Relaxed structures from a DFT study of In on Pt's site at the 1/2⟨110⟩ edge dislocation in Pt (Fm-3m)

They can include metastable forms and reference structures, such as a clean host or a free molecule. Learned potentials proposed many of the starting structures, and made any amorphous part.

The defect in the dipole's cell (InPt743), relaxed in PBEsol with the first 500 atoms held:
744
Lattice="43.3988 0 0 0.072 27.0599 2.4003 0 0 9.6012" pbc="T T T"
Pt 17.412 1.173 0.75
Pt 14.518 1.335 0.722
Pt 5.726 1.518 0.681
Pt 11.602 1.488 0.688
Pt 8.665 1.58 0.66
Pt 23.445 7.534 0.747
Pt 20.682 7.667 0.737
Pt 17.937 7.819 0.743
Pt 26.065 0.703 0.82
Pt 23.182 0.847 0.796
Pt 20.296 1.009 0.775
Pt 15.229 7.973 0.779
Pt 12.57 8.113 0.848
Pt 9.952 8.165 0.94
Pt 7.347 8.165 0.953
Pt 13.181 3.594 1.448
Pt 7.147 3.736 1.368
Pt 10.206 3.72 1.379
Pt 18.976 3.287 1.53
Pt 16.093 3.446 1.497
Pt 27.671 16.542 1.508
Pt 30.36 16.528 1.5
Pt 24.975 16.621 1.536
Pt 24.699 2.99 1.579
Pt 21.845 3.13 1.555
Pt 24.885 9.754 1.558
Pt 22.155 9.873 1.556
Pt 19.439 10.027 1.564
Pt 16.738 10.197 1.588
Pt 14.047 10.358 1.616
Pt 5.969 10.489 1.647
Pt 11.354 10.469 1.641
Pt 22.284 16.768 1.561
Pt 19.589 16.937 1.589
Pt 0.471 17.15 1.611
Pt 16.879 17.1 1.604
Pt 14.154 17.236 1.605
Pt 3.203 17.269 1.608
Pt 5.941 17.346 1.603
Pt 11.42 17.329 1.602
Pt 8.681 17.368 1.6
Pt 8.66 10.507 1.666
Pt 8.688 5.866 1.974
Pt 5.533 5.843 2.118
Pt 11.842 5.82 2.151
Pt 29.035 18.881 2.199
Pt 31.641 18.859 2.244
Pt 20.533 5.422 2.327
Pt 17.694 5.571 2.301
Pt 14.817 5.712 2.26
Pt 26.425 18.882 2.275
Pt 34.267 18.932 2.333
Pt 4.418 26.31 2.348
Pt 26.166 5.177 2.37
Pt 23.356 5.284 2.35
Pt 26.279 11.996 2.363
Pt 23.561 12.097 2.366
Pt 20.851 12.245 2.371
Pt 18.147 12.415 2.383
Pt 15.444 12.582 2.395
Pt 4.597 12.744 2.408
Pt 12.735 12.714 2.404
Pt 7.311 12.796 2.412
Pt 10.022 12.786 2.411
Pt 23.786 18.999 2.358
Pt 21.097 19.15 2.407
Pt 36.938 19.067 2.395
Pt 39.657 19.212 2.425
Pt 18.365 19.305 2.425
Pt 15.608 19.448 2.42
Pt 42.407 19.356 2.429
Pt 1.774 19.486 2.419
Pt 4.543 19.587 2.405
Pt 7.31 19.64 2.396
Pt 10.076 19.632 2.397
Pt 12.842 19.562 2.407
Pt 21.693 25.793 2.423
Pt 18.806 25.957 2.397
Pt 15.921 26.121 2.374
Pt 1.537 26.17 2.368
Pt 13.036 26.275 2.353
Pt 27.52 25.495 2.49
Pt 30.463 25.463 2.499
Pt 24.595 25.633 2.452
Pt 15.967 1.255 3.136
Pt 13.063 1.415 3.107
Pt 4.264 1.453 3.1
Pt 10.136 1.548 3.07
Pt 7.193 1.566 3.065
Pt 22.062 7.597 3.141
Pt 19.306 7.742 3.137
Pt 27.502 0.648 3.232
Pt 24.624 0.771 3.207
Pt 21.739 0.927 3.186
Pt 18.854 1.091 3.163
Pt 24.828 7.48 3.154
Pt 16.577 7.897 3.157
Pt 13.893 8.047 3.209
Pt 24.94 14.33 3.158
Pt 27.652 14.252 3.152
Pt 22.232 14.465 3.167
Pt 19.528 14.634 3.18
Pt 16.824 14.803 3.191
Pt 14.113 14.948 3.196
Pt 3.228 14.984 3.2
Pt 11.395 15.045 3.199
Pt 5.949 15.063 3.201
Pt 8.673 15.086 3.201
Pt 40.861 21.53 3.245
Pt 17.132 21.625 3.233
Pt 0.288 21.669 3.225
Pt 3.105 21.793 3.205
Pt 14.31 21.76 3.21
Pt 5.91 21.883 3.187
Pt 8.705 21.911 3.182
Pt 11.502 21.864 3.191
Pt 6.042 8.174 3.312
Pt 11.258 8.158 3.294
Pt 22.842 21.333 3.297
Pt 35.125 21.267 3.321
Pt 38.017 21.391 3.272
Pt 19.969 21.476 3.258
Pt 8.649 8.152 3.365
Pt 25.804 21.221 3.396
Pt 32.106 21.186 3.464
Pt 28.953 21.169 3.584
Pt 5.642 3.694 3.805
Pt 8.679 3.743 3.753
Pt 11.704 3.664 3.817
Pt 20.412 3.208 3.944
Pt 17.537 3.367 3.915
Pt 14.642 3.522 3.876
Pt 29.017 16.529 3.898
Pt 26.323 16.572 3.923
Pt 23.629 16.688 3.948
Pt 26.121 2.932 3.99
Pt 23.274 3.057 3.967
Pt 26.252 9.711 3.96
Pt 23.519 9.808 3.956
Pt 20.795 9.947 3.958
Pt 18.087 10.111 3.975
Pt 15.392 10.281 4.002
Pt 12.701 10.422 4.028
Pt 4.62 10.455 4.034
Pt 20.938 16.852 3.976
Pt 18.236 17.021 3.999
Pt 1.836 17.214 4.011
Pt 15.518 17.173 4.006
Pt 4.572 17.314 4.006
Pt 12.788 17.289 4.004
Pt 7.311 17.365 4.002
Pt 10.051 17.356 4.001
Pt 39.298 23.667 4.043
Pt 18.685 23.761 4.029
Pt 42.165 23.816 4.018
Pt 15.818 23.917 4.005
Pt 1.624 23.961 3.997
Pt 4.471 24.086 3.977
Pt 12.964 24.055 3.982
Pt 7.304 24.162 3.959
Pt 10.127 24.151 3.961
Pt 7.317 10.505 4.061
Pt 10.005 10.495 4.056
Pt 33.495 23.391 4.131
Pt 24.476 23.452 4.109
Pt 36.415 23.522 4.078
Pt 21.567 23.601 4.061
Pt 27.444 23.321 4.177
Pt 30.5 23.295 4.2
Pt 7.119 5.864 4.41
Pt 10.266 5.852 4.442
Pt 13.348 5.773 4.622
Pt 27.732 18.867 4.629
Pt 30.337 18.872 4.606
Pt 21.946 5.351 4.739
Pt 19.116 5.496 4.715
Pt 16.263 5.643 4.684
Pt 25.111 18.931 4.72
Pt 32.95 18.881 4.692
Pt 11.596 26.341 4.74
Pt 5.856 26.368 4.736
Pt 8.725 26.417 4.723
Pt 24.762 5.225 4.761
Pt 24.919 12.04 4.765
Pt 22.205 12.166 4.768
Pt 19.498 12.329 4.777
Pt 16.796 12.501 4.79
Pt 14.09 12.654 4.8
Pt 5.954 12.777 4.811
Pt 8.666 12.799 4.812
Pt 11.379 12.758 4.808
Pt 35.596 18.997 4.769
Pt 22.448 19.074 4.787
Pt 38.292 19.139 4.814
Pt 19.736 19.228 4.82
Pt 41.029 19.284 4.829
Pt 0.39 19.424 4.825
Pt 16.989 19.379 4.824
Pt 3.159 19.541 4.813
Pt 14.225 19.51 4.814
Pt 5.927 19.62 4.8
Pt 8.693 19.644 4.795
Pt 11.458 19.604 4.801
Pt 23.141 25.712 4.838
Pt 20.248 25.875 4.81
Pt 17.364 26.039 4.785
Pt 2.978 26.243 4.759
Pt 14.478 26.2 4.764
Pt 28.99 25.457 4.902
Pt 26.055 25.558 4.871
Pt 14.518 1.335 5.522
Pt 5.725 1.518 5.482
Pt 11.602 1.488 5.488
Pt 8.665 1.58 5.461
Pt 23.445 7.534 5.547
Pt 20.682 7.667 5.538
Pt 17.937 7.819 5.544
Pt 26.065 0.703 5.62
Pt 23.182 0.847 5.596
Pt 20.296 1.009 5.575
Pt 17.412 1.173 5.55
Pt 15.229 7.973 5.579
Pt 12.57 8.113 5.649
Pt 26.296 14.283 5.555
Pt 23.585 14.391 5.563
Pt 20.88 14.547 5.573
Pt 18.177 14.72 5.586
Pt 15.47 14.881 5.594
Pt 4.588 15.03 5.601
Pt 12.755 15.003 5.598
Pt 7.311 15.082 5.602
Pt 10.034 15.073 5.6
Pt 18.548 21.551 5.645
Pt 42.275 21.6 5.635
Pt 1.698 21.734 5.615
Pt 15.719 21.695 5.622
Pt 4.509 21.844 5.595
Pt 12.904 21.818 5.6
Pt 7.308 21.906 5.583
Pt 10.102 21.896 5.585
Pt 9.952 8.165 5.741
Pt 24.307 21.271 5.732
Pt 36.581 21.326 5.692
Pt 21.398 21.403 5.675
Pt 39.442 21.459 5.657
Pt 7.347 8.165 5.753
Pt 33.644 21.22 5.773
Pt 27.37 21.187 5.902
Pt 30.519 21.169 5.966
Pt 13.181 3.594 6.249
Pt 7.147 3.735 6.168
Pt 10.206 3.72 6.18
Pt 18.976 3.287 6.331
Pt 16.093 3.446 6.298
Pt 27.671 16.542 6.309
Pt 30.36 16.528 6.301
Pt 24.975 16.621 6.336
Pt 24.699 2.99 6.379
Pt 21.845 3.13 6.356
Pt 24.885 9.754 6.358
Pt 22.155 9.873 6.356
Pt 19.439 10.027 6.365
Pt 16.738 10.197 6.388
Pt 14.048 10.358 6.416
Pt 5.969 10.489 6.448
Pt 11.354 10.469 6.441
Pt 22.284 16.768 6.362
Pt 19.589 16.937 6.389
Pt 0.471 17.15 6.412
Pt 16.879 17.1 6.404
Pt 14.154 17.236 6.406
Pt 3.203 17.269 6.409
Pt 5.941 17.346 6.404
Pt 11.42 17.329 6.403
Pt 8.681 17.368 6.401
Pt 20.124 23.681 6.444
Pt 40.733 23.742 6.43
Pt 17.25 23.84 6.417
Pt 0.196 23.89 6.408
Pt 3.049 24.027 6.387
Pt 14.389 23.989 6.393
Pt 5.89 24.133 6.367
Pt 11.543 24.111 6.371
Pt 8.715 24.169 6.358
Pt 8.66 10.507 6.466
Pt 25.95 23.382 6.54
Pt 23.017 23.524 6.483
Pt 34.962 23.455 6.502
Pt 28.966 23.293 6.608
Pt 32.01 23.331 6.566
Pt 8.688 5.866 6.775
Pt 5.533 5.843 6.918
Pt 11.842 5.82 6.951
Pt 29.035 18.881 7
Pt 31.641 18.859 7.044
Pt 20.533 5.422 7.128
Pt 17.694 5.571 7.102
Pt 14.817 5.712 7.061
Pt 26.425 18.882 7.076
Pt 34.267 18.932 7.134
Pt 4.418 26.31 7.148
Pt 7.292 26.408 7.126
Pt 10.159 26.393 7.129
Pt 26.166 5.177 7.171
Pt 23.356 5.284 7.151
Pt 26.279 11.996 7.164
Pt 23.561 12.097 7.166
Pt 20.851 12.245 7.172
Pt 18.147 12.415 7.183
Pt 15.444 12.582 7.196
Pt 4.597 12.744 7.208
Pt 12.735 12.714 7.205
Pt 7.311 12.796 7.213
Pt 10.022 12.786 7.211
Pt 23.786 18.999 7.158
Pt 21.097 19.15 7.208
Pt 36.938 19.067 7.196
Pt 39.657 19.212 7.225
Pt 18.365 19.305 7.225
Pt 15.608 19.448 7.22
Pt 42.407 19.356 7.229
Pt 1.774 19.486 7.22
Pt 4.543 19.587 7.206
Pt 7.31 19.64 7.197
Pt 10.076 19.632 7.197
Pt 12.842 19.562 7.208
Pt 21.693 25.793 7.224
Pt 18.806 25.957 7.197
Pt 15.921 26.121 7.175
Pt 1.537 26.17 7.169
Pt 13.036 26.275 7.153
Pt 27.52 25.495 7.291
Pt 30.463 25.463 7.3
Pt 24.595 25.633 7.253
Pt 15.967 1.255 7.937
Pt 13.063 1.415 7.907
Pt 4.264 1.453 7.901
Pt 10.136 1.548 7.87
Pt 7.193 1.566 7.866
Pt 22.062 7.597 7.942
Pt 19.306 7.742 7.938
Pt 27.502 0.648 8.032
Pt 24.624 0.771 8.008
Pt 21.739 0.927 7.986
Pt 18.854 1.091 7.963
Pt 24.828 7.48 7.954
Pt 16.577 7.897 7.957
Pt 13.893 8.047 8.01
Pt 24.94 14.33 7.959
Pt 27.653 14.252 7.952
Pt 22.232 14.465 7.968
Pt 19.528 14.634 7.98
Pt 16.824 14.803 7.991
Pt 14.113 14.948 7.997
Pt 3.228 14.984 8.001
Pt 11.395 15.045 7.999
Pt 5.949 15.063 8.002
Pt 8.673 15.086 8.002
Pt 40.861 21.53 8.046
Pt 17.132 21.625 8.033
Pt 0.288 21.669 8.025
Pt 3.105 21.793 8.005
Pt 14.31 21.76 8.011
Pt 5.91 21.883 7.988
Pt 8.705 21.911 7.982
Pt 11.502 21.864 7.991
Pt 6.042 8.174 8.112
Pt 11.258 8.158 8.095
Pt 22.842 21.333 8.097
Pt 35.125 21.267 8.121
Pt 38.017 21.391 8.072
Pt 19.969 21.476 8.059
Pt 8.649 8.152 8.166
Pt 25.804 21.221 8.197
Pt 32.107 21.186 8.264
Pt 28.953 21.169 8.384
Pt 5.642 3.694 8.605
Pt 8.679 3.743 8.554
Pt 11.704 3.664 8.617
Pt 20.412 3.208 8.744
Pt 17.537 3.367 8.716
Pt 14.642 3.523 8.676
Pt 29.017 16.528 8.698
Pt 26.323 16.572 8.724
Pt 23.629 16.688 8.749
Pt 26.121 2.932 8.791
Pt 23.274 3.057 8.768
Pt 26.252 9.711 8.76
Pt 23.519 9.808 8.757
Pt 20.795 9.947 8.759
Pt 18.087 10.111 8.775
Pt 15.392 10.281 8.803
Pt 12.701 10.422 8.828
Pt 4.62 10.455 8.834
Pt 20.938 16.852 8.777
Pt 18.236 17.021 8.799
Pt 1.836 17.214 8.811
Pt 15.518 17.173 8.807
Pt 4.572 17.314 8.806
Pt 12.788 17.289 8.805
Pt 7.311 17.365 8.802
Pt 10.051 17.356 8.802
Pt 39.298 23.667 8.844
Pt 18.685 23.761 8.83
Pt 42.165 23.816 8.819
Pt 15.818 23.917 8.805
Pt 1.624 23.961 8.798
Pt 4.471 24.086 8.777
Pt 12.964 24.055 8.782
Pt 7.304 24.162 8.76
Pt 10.127 24.151 8.762
Pt 7.317 10.505 8.862
Pt 10.005 10.495 8.857
Pt 33.495 23.391 8.932
Pt 24.476 23.452 8.909
Pt 36.415 23.522 8.879
Pt 21.567 23.601 8.862
Pt 27.444 23.321 8.977
Pt 30.5 23.295 9.001
Pt 7.119 5.864 9.211
Pt 10.266 5.852 9.242
Pt 13.348 5.773 9.423
Pt 27.732 18.867 9.429
Pt 30.337 18.872 9.406
Pt 21.946 5.351 9.539
Pt 19.116 5.496 9.516
Pt 16.263 5.643 9.485
Pt 25.111 18.931 9.521
Pt 32.95 18.881 9.492
Pt 11.596 26.341 9.541
Pt 5.856 26.368 9.536
Pt 8.725 26.417 9.523
Pt 24.762 5.225 9.562
Pt 24.919 12.04 9.565
Pt 22.205 12.166 9.569
Pt 19.498 12.329 9.577
Pt 16.796 12.501 9.59
Pt 14.09 12.654 9.601
Pt 5.954 12.777 9.611
Pt 8.666 12.799 9.613
Pt 11.379 12.758 9.609
Pt 35.596 18.997 9.569
Pt 22.448 19.074 9.588
Pt 38.292 19.139 9.614
Pt 19.736 19.228 9.62
Pt 41.029 19.284 9.63
Pt 0.39 19.424 9.626
Pt 16.989 19.379 9.625
Pt 3.159 19.541 9.613
Pt 14.225 19.51 9.614
Pt 5.927 19.62 9.6
Pt 8.693 19.644 9.596
Pt 11.458 19.604 9.602
Pt 23.141 25.712 9.638
Pt 20.248 25.875 9.61
Pt 17.364 26.039 9.586
Pt 2.978 26.243 9.559
Pt 14.478 26.2 9.565
Pt 28.99 25.457 9.702
Pt 26.055 25.558 9.671
Pt 26.296 14.283 10.355
Pt 23.585 14.391 10.363
Pt 20.88 14.547 10.374
Pt 18.177 14.72 10.386
Pt 15.47 14.881 10.395
Pt 4.588 15.03 10.401
Pt 12.755 15.003 10.398
Pt 7.311 15.082 10.402
Pt 10.034 15.073 10.401
Pt 18.548 21.551 10.445
Pt 42.275 21.6 10.436
Pt 1.698 21.734 10.415
Pt 15.719 21.695 10.422
Pt 4.509 21.844 10.396
Pt 12.904 21.818 10.4
Pt 7.308 21.906 10.383
Pt 10.102 21.896 10.385
Pt 24.307 21.271 10.533
Pt 36.581 21.326 10.492
Pt 21.398 21.403 10.475
Pt 39.443 21.459 10.458
Pt 33.644 21.22 10.573
Pt 27.37 21.187 10.703
Pt 30.519 21.169 10.766
Pt 20.124 23.681 11.244
Pt 40.733 23.742 11.23
Pt 17.25 23.84 11.217
Pt 0.196 23.89 11.208
Pt 3.049 24.027 11.188
Pt 14.389 23.989 11.194
Pt 5.89 24.133 11.167
Pt 11.543 24.111 11.171
Pt 8.715 24.169 11.158
Pt 25.95 23.382 11.341
Pt 23.017 23.524 11.283
Pt 34.962 23.455 11.303
Pt 28.966 23.293 11.408
Pt 32.01 23.331 11.366
Pt 7.292 26.408 11.927
Pt 10.159 26.393 11.93
Pt 43.32 1.231 0.739
Pt 2.81 1.381 0.714
Pt 34.484 7.484 0.749
Pt 37.279 7.601 0.737
Pt 40.065 7.74 0.733
Pt 42.789 7.883 0.745
Pt 28.935 0.619 0.838
Pt 31.801 0.657 0.825
Pt 34.681 0.778 0.808
Pt 37.563 0.918 0.8
Pt 40.44 1.078 0.77
Pt 26.21 7.437 0.76
Pt 28.975 7.391 0.766
Pt 31.734 7.409 0.762
Pt 2.085 8.025 0.787
Pt 4.734 8.146 0.863
Pt 4.16 3.632 1.438
Pt 41.767 3.353 1.521
Pt 1.245 3.501 1.488
Pt 35.833 9.811 1.547
Pt 38.566 9.945 1.549
Pt 33.055 16.572 1.528
Pt 27.537 2.889 1.599
Pt 30.361 2.869 1.602
Pt 33.188 2.938 1.585
Pt 36.035 3.06 1.575
Pt 38.899 3.203 1.555
Pt 27.62 9.682 1.561
Pt 30.359 9.668 1.561
Pt 33.096 9.714 1.556
Pt 41.282 10.098 1.565
Pt 0.582 10.257 1.593
Pt 3.273 10.402 1.621
Pt 35.749 16.691 1.551
Pt 38.444 16.846 1.581
Pt 41.15 17.002 1.604
Pt 2.531 5.758 2.248
Pt 37.377 5.353 2.341
Pt 40.205 5.491 2.323
Pt 43.044 5.633 2.295
Pt 37.163 12.182 2.347
Pt 28.962 5.124 2.379
Pt 31.756 5.147 2.377
Pt 34.558 5.23 2.362
Pt 29.001 11.949 2.362
Pt 31.725 11.965 2.362
Pt 34.447 12.043 2.359
Pt 39.871 12.318 2.37
Pt 42.576 12.478 2.387
Pt 1.885 12.631 2.4
Pt 36.298 25.713 2.439
Pt 39.184 25.864 2.413
Pt 42.059 26.017 2.388
Pt 33.393 25.569 2.467
Pt 1.365 1.306 3.128
Pt 35.886 7.537 3.131
Pt 38.67 7.667 3.122
Pt 41.423 7.811 3.142
Pt 30.365 0.622 3.237
Pt 33.233 0.704 3.214
Pt 36.121 0.847 3.202
Pt 39.004 0.998 3.183
Pt 41.888 1.148 3.151
Pt 27.591 7.406 3.163
Pt 30.352 7.392 3.167
Pt 33.117 7.441 3.164
Pt 0.745 7.955 3.163
Pt 3.417 8.091 3.221
Pt 30.364 14.236 3.152
Pt 33.077 14.283 3.154
Pt 35.789 14.395 3.159
Pt 38.496 14.542 3.171
Pt 41.202 14.701 3.188
Pt 0.512 14.857 3.198
Pt 40.347 3.261 3.93
Pt 43.204 3.428 3.907
Pt 2.696 3.569 3.866
Pt 37.2 9.886 3.939
Pt 31.707 16.541 3.914
Pt 34.403 16.623 3.939
Pt 28.949 2.866 4.005
Pt 31.771 2.894 3.997
Pt 34.598 2.977 3.972
Pt 37.467 3.128 3.959
Pt 28.987 9.667 3.963
Pt 31.726 9.684 3.961
Pt 34.466 9.757 3.952
Pt 39.925 10.018 3.956
Pt 42.635 10.178 3.98
Pt 1.929 10.334 4.009
Pt 37.096 16.764 3.966
Pt 39.795 16.922 3.994
Pt 42.508 17.078 4.009
Pt 4.011 5.807 4.601
Pt 35.96 5.275 4.747
Pt 38.8 5.408 4.728
Pt 41.622 5.563 4.712
Pt 1.083 5.698 4.675
Pt 27.562 5.14 4.776
Pt 30.354 5.124 4.779
Pt 33.155 5.182 4.771
Pt 27.639 11.966 4.763
Pt 30.362 11.951 4.762
Pt 33.085 12 4.763
Pt 35.804 12.1 4.758
Pt 38.518 12.239 4.764
Pt 41.225 12.4 4.78
Pt 0.532 12.56 4.794
Pt 3.24 12.695 4.804
Pt 37.743 25.788 4.828
Pt 40.622 25.939 4.8
Pt 0.1 26.093 4.777
Pt 31.929 25.505 4.885
Pt 34.849 25.639 4.852
Pt 43.317 1.232 5.543
Pt 2.808 1.381 5.516
In 37.28 7.602 5.537
Pt 40.058 7.739 5.534
Pt 42.805 7.884 5.546
Pt 28.937 0.619 5.64
Pt 31.804 0.657 5.629
Pt 34.681 0.776 5.608
Pt 37.563 0.926 5.591
Pt 40.441 1.076 5.57
Pt 26.208 7.436 5.56
Pt 28.962 7.391 5.567
Pt 31.717 7.409 5.563
Pt 34.495 7.484 5.551
Pt 2.095 8.024 5.589
Pt 29.008 14.236 5.551
Pt 31.72 14.254 5.554
Pt 34.433 14.335 5.556
Pt 37.143 14.462 5.565
Pt 39.849 14.624 5.58
Pt 42.556 14.783 5.594
Pt 1.869 14.926 5.6
Pt 4.736 8.146 5.664
Pt 4.16 3.632 6.238
Pt 41.761 3.353 6.324
Pt 1.244 3.501 6.29
Pt 33.055 16.575 6.327
Pt 27.537 2.888 6.4
Pt 30.361 2.869 6.404
Pt 33.194 2.939 6.388
Pt 36.04 3.06 6.37
Pt 38.897 3.202 6.351
Pt 27.618 9.684 6.363
Pt 30.355 9.67 6.362
Pt 33.096 9.718 6.355
Pt 35.827 9.825 6.353
Pt 38.571 9.957 6.355
Pt 41.282 10.103 6.365
Pt 0.585 10.26 6.394
Pt 3.275 10.403 6.423
Pt 35.75 16.69 6.351
Pt 38.444 16.845 6.38
Pt 41.15 17.004 6.404
Pt 37.86 23.594 6.459
Pt 2.535 5.757 7.049
Pt 40.203 5.492 7.122
Pt 43.048 5.632 7.094
Pt 28.959 5.124 7.18
Pt 31.754 5.146 7.174
Pt 34.561 5.232 7.161
Pt 37.378 5.341 7.152
Pt 29 11.95 7.163
Pt 31.721 11.97 7.164
Pt 34.436 12.064 7.167
Pt 37.162 12.167 7.161
Pt 39.88 12.336 7.177
Pt 42.581 12.485 7.188
Pt 1.886 12.633 7.2
Pt 36.299 25.713 7.241
Pt 39.183 25.863 7.215
Pt 42.06 26.016 7.189
Pt 33.392 25.567 7.268
Pt 1.36 1.308 7.929
Pt 33.118 7.441 7.95
Pt 38.671 7.669 7.946
Pt 41.423 7.811 7.93
Pt 30.369 0.623 8.038
Pt 33.244 0.714 8.018
Pt 36.123 0.849 8.001
Pt 39.001 1.001 7.983
Pt 41.876 1.156 7.957
Pt 27.591 7.407 7.967
Pt 30.353 7.392 7.966
Pt 35.887 7.541 7.955
Pt 0.745 7.956 7.963
Pt 3.417 8.091 8.024
Pt 30.362 14.237 7.953
Pt 33.073 14.296 7.958
Pt 35.789 14.397 7.959
Pt 38.497 14.547 7.971
Pt 41.205 14.711 7.99
Pt 0.514 14.859 7.999
Pt 40.325 3.279 8.74
Pt 43.197 3.429 8.708
Pt 2.696 3.568 8.667
Pt 37.201 9.875 8.749
Pt 31.706 16.543 8.715
Pt 34.404 16.626 8.74
Pt 28.95 2.866 8.805
Pt 31.778 2.896 8.796
Pt 34.617 2.997 8.781
Pt 37.466 3.115 8.781
Pt 28.989 9.667 8.763
Pt 31.729 9.684 8.758
Pt 34.466 9.761 8.751
Pt 39.926 10.022 8.755
Pt 42.632 10.178 8.777
Pt 1.928 10.334 8.809
Pt 37.096 16.766 8.766
Pt 39.795 16.927 8.795
Pt 42.508 17.079 8.811
Pt 4.009 5.807 9.404
Pt 38.79 5.424 9.534
Pt 41.621 5.564 9.509
Pt 1.079 5.698 9.476
Pt 27.565 5.142 9.578
Pt 30.358 5.125 9.579
Pt 33.155 5.183 9.568
Pt 35.966 5.292 9.553
Pt 27.639 11.965 9.563
Pt 30.362 11.95 9.563
Pt 33.083 12 9.564
Pt 35.803 12.102 9.557
Pt 38.519 12.243 9.562
Pt 41.227 12.402 9.581
Pt 0.532 12.559 9.595
Pt 3.241 12.694 9.605
Pt 37.743 25.789 9.627
Pt 40.621 25.941 9.601
Pt 0.098 26.094 9.579
Pt 31.931 25.507 9.686
Pt 34.85 25.64 9.653
Pt 29.007 14.236 10.353
Pt 31.719 14.253 10.356
Pt 34.434 14.334 10.357
Pt 37.144 14.472 10.36
Pt 39.849 14.624 10.381
Pt 42.557 14.782 10.396
Pt 1.869 14.926 10.401
Pt 37.86 23.593 11.261
